α-cristobalite SiO2(101) surface with 4.9 single silanol groups per nm², band of the Hf-O stretch of OH bonded to Hf (one mode per cell) at the reacting site after the step O-HfCl3* + H2O → O-HfCl2(OH)* + HCl (earlier: HfCl4 binds at O-H and loses Cl as HCl), A_cell = 1.6 nm² by GGA-PBEsol (remark: such values missed their lab check in r2SCAN+rVV10; the product may have lower forms; less sure, as it couples to atoms that were held) → wave number (harmonic) 561 1/cm
cubic Rh (No. 225), Pt substituting for Rh at the unstable stacking fault for 1/6[11-2] slip on (111) by r²SCAN → QTAIM charge of Pt in the site adjacent to the fault plane -0.33 e, shortest interatomic distance from Pt at the site adjacent to the fault plane (closest site) 2.663 angstrom, Bader charge of Pt far from the fault -0.32 e, shortest interatomic distance to Pt at a site far from the fault 2.706 angstrom, relaxation volume far from the fault 1.5 Å3
the Σ3 (112)[1-10] symmetric tilt grain boundary in bcc Nb by GGA-PBEsol (remark: not checked against measurements) → separation energy 5.03 J/m²
gas-phase reaction MgCl(OMe) → MgCl + OMe by PBE0-D3(BJ) → d_reactant(Mg-O), leaving ligand 1.749 angstrom, cumulative Wiberg-Mayer bond order of the leaving ligand to the remaining fragment 0.30, relaxed force constant (1/compliance constant) of the scissile bond 380 N/m, net Bader charge on the leaving group in the reactant -0.88 e, D_e (frozen fragment geometries) 378 kJ mol⁻¹
reaction MoCl4* + SiCl3* → MoCl3* + SiCl4* on Si-terminated hexagonal MoSi2(10-11) by RPBE//rev-vdW-DF2 (remark: this method puts whole depositions too far uphill; the surface itself rearranges) → reaction energy with each species adsorbed separately -0.56 eV
CO/Ir(111), lateral cell area: 1.03 nm² by rev-vdW-DF2 (remark: at best metastable in rev-vdW-DF2; a forced packing, past saturation) → integral adsorption energy per adsorbate at 18.4 nm⁻² (negative if bound) -0.59 eV
dmbd adsorbed on Ru(10-11), dmbd: 2,3-dimethylbutadiene by rev-vdW-DF2 (remark: this method missed its lab check) → chemisorption or physisorption energy (negative if bound) -2.74 eV, formation energy ΔE_f with respect to gaseous CH4 and H2 3.06 eV
the gas-phase dissociative electron attachment e⁻ + POF2 → PF2⁻ + O by ωB97M-V//ωB97X-D3(BJ) (remark: not checked against measurements) → thermochemical onset at 0 K 4.27 eV
bare W(110) versus amorphous Si3N4 with 4.3 NH2 and 4.3 NH per nm², initial uptake of HfI4 after the inhibitor acetylacetone (enol) (100 Pa; a layer with a one-molecule gap in each cell wherever it stays), precursor at 10 Pa by transition-state theory on optB88-vdW//r2SCAN+rVV10 (no better than guessing on published processes) (remark: r2SCAN+rVV10 missed its lab check on sticking probabilities; first steps on ideal surfaces, not a film's selectivity; one patch of a glass that a learned potential made; the limits are for a further step that takes 1 s or no time; the slab has a lower form; this approach missed its lab check on selectivity; uptake on Si3N4 may be too high; uptake on W(110) may be too high) → lower limit of log10 of the uptake-rate ratio W(110)/Si3N4 at 250 °C 0.0, lower limit of log10 of the uptake-rate ratio W(110)/Si3N4 at 350 °C 8.5, upper limit of the log10 uptake-rate ratio W(110)/Si3N4 at 250 °C 21.2, upper limit of the log10 uptake-rate ratio W(110)/Si3N4 at 350 °C 18.8
Cu(111) (clean surface), reaction AlMe2(OiPr) → C5H12AlO* + H* (by C-H scission; AlMe2(OiPr) = isopropoxodimethylaluminium) at a full inhibitor layer of acetic acid (bound by AcOH → C2H3O2* + ½ H2; 6.7 per nm²), less one molecule per cell,, surface cell area 1.48 nm², p = 10 Pa by transition-state theory on optB88-vdW//r2SCAN+rVV10 (remark: not checked against measurements; assumes that the H is carried off; the inhibitors move aside, over an unknown barrier; with estimated vibrations) → log10(r_net / s⁻¹) per site at 150 °C, competing reactions neglected -5.7, log10(r_net / s⁻¹) per site at 250 °C, competing reactions neglected -4.6, log10(r_net / s⁻¹) per site at 350 °C, competing reactions neglected -4.1
the reaction SiH2N(CH3)2* → SiHN(CH3)2* + H* on Mo(110) by r2SCAN+rVV10//rev-vdW-DF2 (remark: not checked against measurements) → reaction energy with each species adsorbed separately -0.38 eV
an isolated pair of neutral Be and Co atoms, lowest electronic state found, relative to the separate atoms by scalar-relativistic Hartree-Fock (remark: not checked against measurements) → pair interaction energy at an interatomic distance of 0.1 Å 7794.6 eV, pair interaction energy at an interatomic distance of 0.125 Å 5452.2 eV, pair interaction energy at an interatomic distance of 0.15 Å 3993.0 eV, pair interaction energy at an interatomic distance of 0.2 Å 2307.3 eV, pair interaction energy at an interatomic distance of 0.25 Å 1419.7 eV, pair interaction energy at an interatomic distance of 0.3 Å 920.4 eV
silicon (100) surface in the 2×1 reconstruction with one hydrogen atom bonded to each dimer atom, F atom (bonded to Ta; F-Ta 1.84 Å) of intact adsorbed TaF5, θ = 0.85 nm⁻² by r2SCAN ΔSCF on r2SCAN+rVV10 geometries (remark: not checked against measurements) → F 1s XPS chemical shift with respect to the F atom of gas-phase TaF5 that is bound to Ta and lies 1.84 Å from its non-hydrogen neighbour -1.99 eV, initial-state part of the F 1s shift (relative to F bonded to Ta in gaseous TaF5, 1.84 Å from its heavy neighbour) -0.29 eV, final-state (screening) part of the F 1s shift (relative to F bonded to Ta in gaseous TaF5, 1.84 Å from its heavy neighbour) -1.70 eV
reaction H2* + F* → HF* + H* on Si-terminated C49-TiSi2(021) (axes a < c < b) by RPBE//rev-vdW-DF2 → transition-state energy relative to the separately adsorbed reactants 1.33 eV
beta-Si3N4 (P63/m), interstitial Si, net spin 0 μB at charge 0 and 1 μB at charge -1 by HISS (remark: the spin is unsure; a lower electronic state was found; one vibration describes it poorly; other motions may carry the capture; such barriers missed their lab check, and real ones can be far lower) → activation barrier for capture of a hole at charge -1, Marcus model 1.65 eV
amorphous In-Ga-Zn oxide (In:Ga:Zn = 1:1:2), Zn atom (bonded to 4 O at 1.92 to 2.01 Å), defect-free, quenched sample 2 by r²SCAN (remark: such values missed their lab check; a learned potential made the glass) → ⁶⁷Zn quadrupolar coupling constant C_Q 21.1 MHz, η (EFG) 0.66